Simulation summary

| formula | symmetry | functional | λ_dip (reflectance) [nm] | reflectance at the dip [%] |
|---|---|---|---|---|
| LaScGa2 | Fm-3m | r²SCAN | 460 | 52 |
| Sr2PtGa4Sn2 | #139 | r²SCAN | 570 | 56 |